GFN1-xTB (tight binding) gives a neutral Si vacancy defect (VSi) (site 3 of 9) in monoclinic SnGe₂Si₁₃ (No. 8) (32-atom simulation cell) a calculated highest occupied to lowest unoccupied eigenvalue gap of 0.000 eV.
r2SCAN+SOC gives a neutral Ti antisite on the Nb site (TiNb) in orthorhombic TiNbMo₆ (No. 38) (32-atom supercell, referenced to the pure elements) (remark: doubtful: it includes the strain energy of another functional's geometry) an energy of formation of 0.0 eV.
DFT (LDA) predicts that orthorhombic Ti₂CoIr₃ (No. 31) has a calculated energy band gap of 0.0 eV.
HISS gives a neutral Ta antisite on the Co site (TaCo) in cubic TaRuCoZn (No. 216) (32-atom simulation cell) a D(E) averaged from about 0.4 eV below to about 0.4 eV above EF of 0.236 states/eV per atom.
PET-OMAD-S (machine-learned potential) predicts that the (100) surface of orthorhombic BaMgAl₂Si (No. 44) (slab thickness = 9.0 Å) has a surface energy per unit area of 0.7 J m⁻².
DFT-r2SCAN gives the (100) surface of tetragonal ThAsS (No. 129) (slab thickness = 9.9 Å) a work function Φ of 4.1 eV.
DFT-r2SCAN predicts that tetragonal HfPtPd₂ (No. 139) has a D(E) averaged from about 0.2 eV below to about 0.2 eV above EF of 0.355 states/eV per atom and a Fermi-surface average of vF of 5.194 10⁵ m/s.
DFT-PBEsol gives a neutral F interstitial (Fᵢ) in rhombohedral CrAuF₆ (No. 148) (32-atom supercell, referenced to the pure elements) (remark: doubtful) an energy of formation of -0.2 eV.
r2SCAN+SOC predicts that the (101) surface of tetragonal Ti₄Ru₅Al (No. 123) (slab thickness = 11.9 Å) has a D(E) averaged from about 0.2 eV below to about 0.2 eV above EF of 0.354 states/eV per atom.
r2SCAN+D3(BJ) predicts that a sheet of monoclinic VSn₃SSe₇ (No. 8) (number of layers: 2) has a net magnetization of 0.1 μB per atom.
DFT-r2SCAN gives Cd3SSe2 (Cc) an a-axis lattice constant of 7.411 Å, a unit-cell edge length b of 12.84 Å, a lattice constant c of 7.408 Å, a calculated density of 5.268 g/cc, a mean nearest-neighbor separation of 2.586 Å and a β (conventional cell) of 109.4 °.
r2SCAN+SOC gives a neutral Mo vacancy in BaMo6Te8 (R-3) (30-atom cell) (remark: doubtful: the average over energy may be far from the value at the Fermi level itself, and can even change the other way) a D(E) averaged from about 0.4 eV below to about 0.4 eV above EF of 0.358 states/eV per atom.
DFT-HSE06 gives the (001) surface of monoclinic yttrium oxide (No. 12) (slab thickness = 5.6 Å) an E_vac − E_VBM of 3.7 eV.
DFT-HSE06 gives a neutral K vacancy in KBaCoH6 (F-43m) (36-atom cell) a total spin moment ms of the cell of 1 μB.
PET-OMAD-S (machine-learned potential) predicts that a neutral Te vacancy (site 5 of 5) in CdHg5SeTe5 (P1) (24-atom cell, from the pure elements) has an energy of formation of 1.2 eV.
TASK predicts that monoclinic Na₂Sb₂SeS₃ (No. 6) has an onset energy of strong light absorption (abs. coeff. 10/μm) of 2.793 eV, a reflectance at 589 nm of 26.51 %, an optical constant n at 589 nm of 3.122, an imaginary part of the refractive index at 589 nm of 0.044, an optical constant n at 193 nm of 1.350 and an imaginary part of the refractive index at 193 nm of 1.903.
PET-MAD-S 1.6 (machine-learned potential) gives the (100) surface of tetragonal Zr₄NbN₄ (No. 87) (slab thickness = 7.1 Å) a surface energy per unit area of 2.3 J m⁻².
HSEsol predicts that an As substitutional on P (AsP) in a sheet of germanium phosphide (GeP) (site fraction 1/18) has an electron affinity of 4.1 eV.
DFT-r2SCAN predicts that the (100) surface of tetragonal BaAuAl₂Ge (No. 107) (slab thickness = 11.1 Å) has a surface energy per unit area of 0.8 J m⁻².
r2SCAN+D3(BJ)-ATM+SOC predicts that a neutral Ca vacancy defect (VCa) in hexagonal Ca₃Sn (No. 176) (24-atom simulation cell) has a D(E) averaged from about 0.4 eV below to about 0.4 eV above EF of 0.329 states/eV per atom.
HSE12s gives the (110) surface of monoclinic Sr₆GeN₂ (No. 12) (slab thickness = 9.5 Å) a D(E) averaged from about 0.2 eV below to about 0.2 eV above EF of 0.556 states/eV per atom.
DFT-PBEsol gives the (110) surface of tetragonal Ti₃NbRu₄ (No. 123) (slab thickness = 4.3 Å) (remark: doubtful) a D(E) averaged from about 0.2 eV below to about 0.2 eV above EF of 0.725 states/eV per atom.
r2SCAN+rVV10 predicts that the (110) surface of orthorhombic SrNiIn₄ (No. 63) (slab thickness = 12.9 Å) has a work function Φ of 3.5 eV.
DFT-HSE06 gives a Bi substitutional on Sb (BiSb) in tetragonal Ba₂Mg₄Sn₃Sb (No. 115) (site fraction 1/4) (remark: doubtful: it includes the strain energy of another functional's geometry) a substitution energy of 0.2 eV.
DFT-HSE06 gives the (110) surface of tetragonal Hf₂PdCu (No. 123) (slab thickness = 4.6 Å) (remark: doubtful: it includes the strain energy of another functional's geometry) a surface energy per unit area of 1.8 J m⁻².
PBEsol+DMFT gives cubic BaFeO₃ a largest paramagnetic-state d-shell local moment at long times of 3.811 μB and a highest instantaneous on-site magnetic moment of the d electrons of 3.967 μB.
r2SCAN+rVV10 predicts that a neutral Hf vacancy (11-fold site) in Hf6NiSe2 (P31m) (27-atom cell, from the pure elements) (remark: doubtful: it includes the strain energy of another functional's geometry) has an energy of formation of 1.7 eV.
DFT-r2SCAN predicts that the (110) surface of Mg5AgIn4 (P4/mmm) (9.2 Å film) has a work function Φ of 4.0 eV.
DFT-PBEsol predicts that Hf6Si2P (P-62m) has a V/N of 18 Å³ per atom.
DFT-r2SCAN predicts that SrIr2GaSn (P4/nmm) has an a-axis lattice constant of 4.416 Å and a lattice constant c of 10.60 Å.
DFT-r2SCAN gives a Se substitutional on S (SeS) (site 2 of 6) in triclinic AgP₂BiS₆ (No. 2) (site fraction 1/24) an a-axis lattice constant of 6.477 Å, a unit-cell edge length b of 7.365 Å, a lattice constant c of 9.830 Å, a mean separation between the doped site and its nearest neighbour (NN) of 2.213 Å and a relative change in mean atomic volume of 0.781 %.
DFT-r2SCAN gives a neutral O interstitial in Hf2MoPt (P4/mmm) (32-atom cell) a D(E) averaged from about 0.4 eV below to about 0.4 eV above EF of 0.641 states/eV per atom.